First-principles data

* LaAg2Bi2 [Cmcm], (131) surface: r²SCAN+rVV10 surface energy γ 0.87 J m-2
* AsNbTc2 [Fm-3m, no. 225]: RPBE ΔE_H (RPBE) -0.63 eV, ΔE_S (RPBE) -2.97 eV
* YAuTe2 [P3m1]: r²SCAN+rVV10 (remark: with most of the surface rearranged) elongation of the equilibrium morphology 1
* FeNi2 [Immm, no. 71]: r2SCAN V/N 10.9 Å3/atom
* As2PtSr2 [C2/m, no. 12]: r2SCAN shear modulus G 31 GPa, elastic modulus (E) 80 GPa
* C3Nb2V2 [C2/m, no. 12], F_i center: r2SCAN binding energy of a single interstitial F atom 2.32 eV, volume change on inserting one F atom 7.7 Å^3, total magnetic moment of the cell with one extra F atom relative to the pristine cell 0.00 μB
* Co2FeLu [R-3m, no. 166]: r2SCAN V/N 14.3 Å3/atom
* HoRh4Si2 (410) [Pnma, no. 62]: r2SCAN surface energy γ 1.81 J m-2